Calculated properties

- Al3Co4Y4Lu in Cmcm, (021) surface plane: r2SCAN work function 3.3 eV
- PtTe in P-3m1, (0001) surface: r2SCAN+D4 work function 4.4 eV